First-principles data

Task: estimate the r²SCAN+rVV10 result for the reaction [C2H5O]* + MoF6 → F* + [C2H5O]MoF5 at a full inhibitor layer of ethanol (bound by EtOH + OH* → C2H5O* + H2O; 5.4 per nm²), less one molecule per cell, on amorphous Al2O3 film surface with an areal OH density of 7.2/nm² (surface cell area 1.11 nm²) (remark: not checked against measurements; from a constrained structure, not a true saddle; one patch of a glass that a learned potential made; the slab has a lower form).
Answer: transition-state energy (relative to the separated reactants) -0.57 eV and activation barrier (from the adsorbed state) 0.29 eV

Task: estimate the rev-vdW-DF2//r²SCAN+rVV10 result for the reaction Ru(EtCp)2 → C14H17Ru* + H* (by C-H scission; Ru(EtCp)2 = bis(ethylcyclopentadienyl)ruthenium) at a full inhibitor layer of diethyl sulfide (bound by Et2S → C2H5S* + C2H5*; 2.5 per nm²), less one molecule per cell, on clean Ru(0001) surface (surface cell area 1.57 nm²) (remark: not checked against measurements; an unconfirmed saddle; the inhibitors move aside, over an unknown barrier).
Answer: transition-state energy (relative to the separated reactants) -0.07 eV, activation barrier (from the adsorbed state) 0.61 eV and shift of the transition-state energy by the inhibitor (inhibited less uninhibited surface, each at its best site) 1.77 eV